## zinc blende AlP [F-43m], germanium replacing phosphorus
DD-RSH-CAM results
shortest Ge–Al separation, defect charge +1: 2.47 Å
off-center displacement of Ge (charge state +1): 0.11 Å
shortest Ge–Al separation, defect charge 0: 2.42 Å
off-center displacement of Ge (charge state 0): 0.10 Å